ordered BeSe₀.₅S₀.₅ (space group No. 115), 3/3 superlattice by DFT (PBEsol) => Tr(κL)/3 at 300 K 61.47 W/(m K), lattice thermal conductivity κ⊥ (normal to c) at 300 K 74.44 W/(m K), κL along the c axis at 300 K 35.52 W/(m K), mean κ_lat of the monoisotopic crystal at T = 300 K 86.51 W/(m K)